Relaxed structures from a DFT study of CH3OH adsorbed on Mo(321) precovered with 2.7 CH2CHCH2 per nm²

They can include metastable forms and reference structures, such as a clean host or a free molecule. Learned potentials proposed many of the starting structures, and made any amorphous part.

A slab (C10H19Mo66O), relaxed in rev-vdW-DF2 with the first 30 atoms held:
96
Lattice="9.9571 0 0 -1.9914 11.1768 0 0 0 25" pbc="T T F"
Mo 0 0 6
Mo 7.966 1.863 6
Mo 5.974 3.726 6
Mo 3.983 5.588 6
Mo 1.991 7.451 6
Mo 0 9.314 6
Mo 2.987 0.532 6.841
Mo 0.996 2.395 6.841
Mo 8.961 4.258 6.841
Mo 6.97 6.121 6.841
Mo 4.978 7.983 6.841
Mo 2.987 9.846 6.841
Mo 5.974 1.065 7.683
Mo 3.983 2.927 7.683
Mo 1.991 4.79 7.683
Mo 0 6.653 7.683
Mo 7.966 8.516 7.683
Mo 5.974 10.379 7.683
Mo 8.961 1.597 8.525
Mo 6.97 3.46 8.525
Mo 4.978 5.322 8.525
Mo 2.987 7.185 8.525
Mo 0.996 9.048 8.525
Mo -0.996 10.911 8.525
Mo 3.983 0.266 9.366
Mo 1.991 2.129 9.366
Mo 0 3.992 9.366
Mo 7.966 5.854 9.366
Mo 5.974 7.717 9.366
Mo 3.983 9.58 9.366
Mo 6.987 0.806 10.213
Mo 4.999 2.668 10.224
Mo 3.002 4.519 10.211
Mo 1.013 6.39 10.219
Mo -0.975 8.25 10.218
Mo 6.988 10.12 10.216
Mo 0.034 1.324 11.045
Mo 6.002 5.046 11.034
Mo 2.025 8.775 11.039
Mo 8.004 3.174 11.074
Mo 4.022 6.894 11.069
Mo 0.036 10.621 11.071
Mo 4.974 0.007 11.888
Mo 2.987 1.864 11.891
Mo 0.99 3.73 11.92
Mo -0.993 5.595 11.895
Mo 6.967 7.457 11.892
Mo 4.981 9.318 11.876
Mo 8 0.513 12.75
Mo 1.982 6.116 12.692
Mo 7.976 9.837 12.742
Mo 5.979 2.376 12.753
Mo 3.996 4.231 12.77
Mo 0.028 7.959 12.775
Mo 1.03 1.072 13.511
Mo 8.99 2.918 13.485
Mo 6.984 4.795 13.493
Mo 5.002 6.649 13.477
Mo 3.014 8.514 13.509
Mo 1.027 10.361 13.47
Mo 3.893 1.591 14.344
Mo 2.035 3.564 14.329
Mo 7.96 7.273 14.288
Mo 5.906 9.051 14.324
Mo 3.993 10.988 14.278
Mo -0.166 5.317 14.42
H 2.325 6.067 15.197
C 2.241 0.2 15.467
H 1.131 0.478 15.546
C 8.09 3.939 15.461
H 6.965 4.18 15.48
C 4.312 7.74 15.517
H 3.205 8.033 15.593
H 8.192 2.854 15.695
H 0.331 10.288 15.694
O 1.854 5.394 15.786
H 4.431 6.665 15.782
C 4.864 10.046 16.204
C 3.099 1.042 16.305
C 2.825 2.467 16.251
H 1.712 2.675 16.297
C 8.879 4.804 16.329
C 8.618 6.233 16.265
H 7.511 6.471 16.258
C 5.162 8.627 16.322
H 3.746 10.254 16.283
H 3.381 3.103 16.95
H 5.426 10.731 16.851
H -0.814 6.871 16.987
H 3.734 0.596 17.075
H -0.459 4.357 17.113
H 5.802 8.223 17.111
C 2.091 5.64 17.197
H 3.164 5.546 17.412
H 1.737 6.65 17.449
H 1.532 4.887 17.761

A slab (C10H19Mo66O), relaxed in rev-vdW-DF2 with the first 30 atoms held:
96
Lattice="9.9571 0 0 -1.9914 11.1768 0 0 0 25" pbc="T T F"
Mo 0 0 6
Mo 7.966 1.863 6
Mo 5.974 3.726 6
Mo 3.983 5.588 6
Mo 1.991 7.451 6
Mo 0 9.314 6
Mo 2.987 0.532 6.841
Mo 0.996 2.395 6.841
Mo 8.961 4.258 6.841
Mo 6.97 6.121 6.841
Mo 4.978 7.983 6.841
Mo 2.987 9.846 6.841
Mo 5.974 1.065 7.683
Mo 3.983 2.927 7.683
Mo 1.991 4.79 7.683
Mo 0 6.653 7.683
Mo 7.966 8.516 7.683
Mo 5.974 10.379 7.683
Mo 8.961 1.597 8.525
Mo 6.97 3.46 8.525
Mo 4.978 5.322 8.525
Mo 2.987 7.185 8.525
Mo 0.996 9.048 8.525
Mo -0.996 10.911 8.525
Mo 3.983 0.266 9.366
Mo 1.991 2.129 9.366
Mo 0 3.992 9.366
Mo 7.966 5.854 9.366
Mo 5.974 7.717 9.366
Mo 3.983 9.58 9.366
Mo 6.987 0.796 10.22
Mo 5 2.668 10.209
Mo 3.009 4.532 10.212
Mo 1.019 6.39 10.225
Mo -0.99 8.265 10.238
Mo 6.995 10.104 10.217
Mo 0.037 1.294 11.026
Mo 6.013 5.043 11.044
Mo 2.02 8.771 11.044
Mo 8.005 3.174 11.056
Mo 4.026 6.906 11.078
Mo 0.034 10.622 11.079
Mo 3.029 1.847 11.891
Mo 1.017 3.718 11.904
Mo -0.986 5.581 11.881
Mo 6.972 7.463 11.924
Mo 5.004 9.316 11.898
Mo 2.99 11.168 11.865
Mo 5.97 2.374 12.745
Mo 3.986 4.263 12.744
Mo 7.984 0.509 12.755
Mo 2.017 6.105 12.762
Mo 0.059 7.91 12.755
Mo 7.989 9.845 12.911
Mo 8.953 2.898 13.445
Mo 1.034 1.128 13.516
Mo 6.985 4.77 13.512
Mo 5.025 6.633 13.497
Mo 2.997 8.535 13.496
Mo 1.013 10.384 13.5
Mo 1.942 3.482 14.231
Mo 4.088 1.617 14.281
Mo -0.084 5.289 14.323
Mo 8.039 7.245 14.303
Mo 3.932 11.02 14.295
Mo 5.805 9.056 14.397
C -0.904 10.579 15.053
C 8.024 9.465 15.177
C 4.17 7.706 15.448
H 0.121 10.175 15.366
C 8.22 3.893 15.452
H 7.114 4.202 15.534
H 3.039 7.921 15.493
H 4.654 3.762 15.556
C 0.804 0.72 15.678
H 8.277 2.803 15.681
H 4.292 6.611 15.655
H -1.368 8.603 15.674
H 7.255 9.776 15.927
H 9.747 0.831 16.083
O 4.251 3.002 16.069
C 8.829 6.15 16.246
C 4.657 9.987 16.244
C 9.09 4.721 16.291
H 7.721 6.385 16.297
C 4.958 8.564 16.331
H 3.539 10.196 16.257
H 1.576 1.068 16.377
H -0.559 6.77 16.949
H 6.058 2.407 16.966
H 5.172 10.645 16.958
H -0.242 4.264 17.063
H 5.564 8.138 17.138
C 5.035 2.695 17.251
H 4.539 1.854 17.749
H 5.051 3.571 17.916

A slab (C10H19Mo66O), relaxed in rev-vdW-DF2 with the first 30 atoms held:
96
Lattice="9.9571 0 0 -1.9914 11.1768 0 0 0 25" pbc="T T F"
Mo 0 0 6
Mo 7.966 1.863 6
Mo 5.974 3.726 6
Mo 3.983 5.588 6
Mo 1.991 7.451 6
Mo 0 9.314 6
Mo 2.987 0.532 6.841
Mo 0.996 2.395 6.841
Mo 8.961 4.258 6.841
Mo 6.97 6.121 6.841
Mo 4.978 7.983 6.841
Mo 2.987 9.846 6.841
Mo 5.974 1.065 7.683
Mo 3.983 2.927 7.683
Mo 1.991 4.79 7.683
Mo 0 6.653 7.683
Mo 7.966 8.516 7.683
Mo 5.974 10.379 7.683
Mo 8.961 1.597 8.525
Mo 6.97 3.46 8.525
Mo 4.978 5.322 8.525
Mo 2.987 7.185 8.525
Mo 0.996 9.048 8.525
Mo -0.996 10.911 8.525
Mo 3.983 0.266 9.366
Mo 1.991 2.129 9.366
Mo 0 3.992 9.366
Mo 7.966 5.854 9.366
Mo 5.974 7.717 9.366
Mo 3.983 9.58 9.366
Mo 6.996 0.79 10.219
Mo 4.996 2.659 10.22
Mo 3.008 4.529 10.205
Mo 1.015 6.396 10.209
Mo -0.974 8.253 10.226
Mo 6.974 10.128 10.239
Mo 8.002 3.159 11.027
Mo 4.021 6.907 11.041
Mo 0.027 10.634 11.044
Mo 0.032 1.309 11.081
Mo 6.01 5.036 11.056
Mo 2.032 8.773 11.076
Mo 5.002 0.003 11.899
Mo 2.992 1.852 11.866
Mo 1.032 3.714 11.895
Mo -0.983 5.582 11.895
Mo 6.978 7.443 11.883
Mo 4.979 9.323 11.924
Mo 3.976 4.239 12.742
Mo 1.986 6.131 12.719
Mo 5.991 2.37 12.757
Mo 0.021 7.963 12.763
Mo 8.023 9.769 12.759
Mo 7.987 0.527 12.911
Mo 6.967 4.767 13.447
Mo 1.01 1.068 13.498
Mo 8.998 2.999 13.524
Mo 4.986 6.627 13.517
Mo 3.029 8.491 13.495
Mo 1.004 10.399 13.497
Mo 3.932 1.71 14.298
Mo 2.076 3.488 14.253
Mo -0.047 5.34 14.271
Mo 7.888 7.133 14.33
Mo 6.043 9.103 14.303
Mo 3.81 10.917 14.397
C 9.049 1.26 15.05
C 8.021 0.147 15.174
H 0.117 0.855 15.361
H 2.492 5.792 15.412
C 2.175 9.571 15.447
C 6.208 5.744 15.457
H 5.099 6.05 15.536
H 1.044 9.784 15.493
C 8.771 2.577 15.683
H 6.26 4.657 15.693
H 2.301 8.475 15.652
H 6.596 10.461 15.669
H 7.253 0.456 15.926
O 1.927 5.101 15.884
H 7.757 2.69 16.087
C 4.656 0.673 16.244
C 6.824 8.006 16.239
H 3.538 0.884 16.258
C 7.076 6.576 16.294
H 5.713 8.246 16.28
C 2.964 10.426 16.332
H -0.415 2.908 16.392
H 7.387 8.626 16.947
H 5.171 1.332 16.956
H 7.69 6.123 17.077
H 3.57 9.999 17.137
C 2.251 5.005 17.3
H 3.31 4.739 17.418
H 1.617 4.213 17.717
H 2.032 5.964 17.789

A slab (C10H19Mo66O), relaxed in rev-vdW-DF2 with the first 30 atoms held:
96
Lattice="9.9571 0 0 -1.9914 11.1768 0 0 0 25" pbc="T T F"
Mo 0 0 6
Mo 7.966 1.863 6
Mo 5.974 3.726 6
Mo 3.983 5.588 6
Mo 1.991 7.451 6
Mo 0 9.314 6
Mo 2.987 0.532 6.841
Mo 0.996 2.395 6.841
Mo 8.961 4.258 6.841
Mo 6.97 6.121 6.841
Mo 4.978 7.983 6.841
Mo 2.987 9.846 6.841
Mo 5.974 1.065 7.683
Mo 3.983 2.927 7.683
Mo 1.991 4.79 7.683
Mo 0 6.653 7.683
Mo 7.966 8.516 7.683
Mo 5.974 10.379 7.683
Mo 8.961 1.597 8.525
Mo 6.97 3.46 8.525
Mo 4.978 5.322 8.525
Mo 2.987 7.185 8.525
Mo 0.996 9.048 8.525
Mo -0.996 10.911 8.525
Mo 3.983 0.266 9.366
Mo 1.991 2.129 9.366
Mo 0 3.992 9.366
Mo 7.966 5.854 9.366
Mo 5.974 7.717 9.366
Mo 3.983 9.58 9.366
Mo 6.992 0.806 10.209
Mo 5.001 2.67 10.212
Mo 3.01 4.527 10.224
Mo 1.002 6.403 10.238
Mo -0.97 8.241 10.217
Mo 6.986 10.111 10.219
Mo 8.004 3.181 11.044
Mo 4.012 6.908 11.045
Mo 0.038 10.607 11.027
Mo 0.04 1.312 11.056
Mo 6.017 5.043 11.078
Mo 2.025 8.758 11.078
Mo 3.011 1.853 11.901
Mo 1.008 3.718 11.881
Mo -0.993 5.601 11.924
Mo 6.995 7.455 11.898
Mo 4.979 9.308 11.869
Mo 3.031 11.16 11.883
Mo 7.962 0.514 12.745
Mo 5.984 2.399 12.746
Mo 4.01 4.242 12.764
Mo 2.051 6.046 12.755
Mo 7.984 9.823 12.752
Mo 0.025 7.981 12.911
Mo 0.985 1.034 13.447
Mo 8.982 2.91 13.514
Mo 7.02 4.774 13.495
Mo 4.989 6.671 13.496
Mo 3.005 8.526 13.499
Mo 1.035 10.435 13.513
Mo 3.936 1.606 14.21
Mo 1.911 3.425 14.324
Mo 0.077 5.38 14.304
Mo 5.922 9.156 14.29
Mo 4.092 10.949 14.299
Mo 7.797 7.195 14.396
C 1.083 8.714 15.053
C 0.057 7.598 15.176
H 2.108 8.315 15.37
H 6.994 1.789 15.498
C 0.257 2.032 15.455
H 9.111 2.352 15.537
C 6.164 5.842 15.451
H 5.034 6.054 15.495
H 0.296 0.944 15.694
H 6.291 4.748 15.659
H 0.623 6.738 15.675
C 0.788 10.031 15.674
H -0.713 7.908 15.926
O 6.635 1.073 16.104
H -0.229 10.138 16.072
C 0.872 4.287 16.247
C 6.647 8.126 16.24
C 1.128 2.857 16.293
H -0.237 4.523 16.297
C 6.95 6.704 16.332
H 5.529 8.332 16.25
H 1.553 10.38 16.38
H 4.997 2.321 16.576
H 7.159 8.791 16.949
H 1.44 4.907 16.95
C 5.752 1.675 17.071
H 1.747 2.399 17.07
H 7.56 6.282 17.138
H 5.251 0.861 17.607
H 6.337 2.283 17.778

A slab (C10H19Mo66O), relaxed in rev-vdW-DF2 with the first 30 atoms held:
96
Lattice="9.9571 0 0 -1.9914 11.1768 0 0 0 25" pbc="T T F"
Mo 0 0 6
Mo 7.966 1.863 6
Mo 5.974 3.726 6
Mo 3.983 5.588 6
Mo 1.991 7.451 6
Mo 0 9.314 6
Mo 2.987 0.532 6.841
Mo 0.996 2.395 6.841
Mo 8.961 4.258 6.841
Mo 6.97 6.121 6.841
Mo 4.978 7.983 6.841
Mo 2.987 9.846 6.841
Mo 5.974 1.065 7.683
Mo 3.983 2.927 7.683
Mo 1.991 4.79 7.683
Mo 0 6.653 7.683
Mo 7.966 8.516 7.683
Mo 5.974 10.379 7.683
Mo 8.961 1.597 8.525
Mo 6.97 3.46 8.525
Mo 4.978 5.322 8.525
Mo 2.987 7.185 8.525
Mo 0.996 9.048 8.525
Mo -0.996 10.911 8.525
Mo 3.983 0.266 9.366
Mo 1.991 2.129 9.366
Mo 0 3.992 9.366
Mo 7.966 5.854 9.366
Mo 5.974 7.717 9.366
Mo 3.983 9.58 9.366
Mo 6.994 0.801 10.225
Mo 4.985 2.677 10.238
Mo 3.012 4.516 10.216
Mo 1.011 6.386 10.22
Mo -0.975 8.258 10.209
Mo 6.992 10.121 10.216
Mo 7.995 3.182 11.045
Mo 4.018 6.883 11.027
Mo 0.038 10.631 11.043
Mo 0.042 1.316 11.075
Mo 6.008 5.033 11.078
Mo 2.03 8.762 11.056
Mo 2.991 1.877 11.92
Mo 1.022 3.729 11.895
Mo -0.995 5.587 11.868
Mo 7.01 7.436 11.879
Mo 5.002 9.304 11.904
Mo 2.999 11.168 11.883
Mo 7.992 0.513 12.767
Mo 6.033 2.32 12.754
Mo 2.009 6.099 12.752
Mo -0.008 7.965 12.753
Mo 7.978 9.843 12.752
Mo 4.009 4.257 12.912
Mo 1.043 1.052 13.483
Mo 8.97 2.945 13.491
Mo 6.989 4.804 13.498
Mo 5.011 6.713 13.513
Mo 2.973 8.491 13.45
Mo 1.011 10.365 13.503
Mo 5.933 9.053 14.214
Mo 4.059 1.652 14.3
Mo -0.045 5.426 14.286
Mo 8.06 7.203 14.309
Mo 3.9 10.875 14.326
Mo 1.824 3.472 14.394
C 5.067 4.991 15.055
C 4.044 3.872 15.176
C 0.187 2.112 15.443
H 6.094 4.595 15.369
H 9.015 2.327 15.49
C 2.215 9.472 15.459
H 1.112 9.782 15.539
H 0.31 1.018 15.645
H 4.613 3.011 15.671
C 4.768 6.306 15.676
H 2.269 8.383 15.69
H 3.275 4.177 15.928
H 3.749 6.408 16.073
C 4.836 0.553 16.247
C 0.68 4.391 16.24
H 3.729 0.796 16.292
C 0.978 2.967 16.327
H -0.436 4.606 16.252
C 3.095 10.299 16.289
H 5.532 6.662 16.379
O 8.359 7.925 16.448
H -1.312 10.008 16.366
H -0.636 7.725 16.472
H 7.044 9.43 16.929
H 5.405 1.169 16.953
H 1.198 5.045 16.955
C 8.128 9.256 16.981
H 1.585 2.54 17.131
H 3.714 9.839 17.064
H -1.497 9.293 18.029
